Computed values

| Crystal | Case | Method | Remark | Stable charge state with the Fermi level at the VBM of monoclinic HfO2 [e] | Stable charge state for a Fermi level at the conduction band bottom of monoclinic HfO2 [e] |
|---|---|---|---|---|---|
| Y on Hf's site near the interface of monoclinic HfO2(001) on amorphous SiO2 | depth 0.9 Å into m-HfO2 measured from interface 2, 7 O neighbours | r2SCAN meta-GGA | one site in one model; shallow levels aren't counted | 1 | -1 |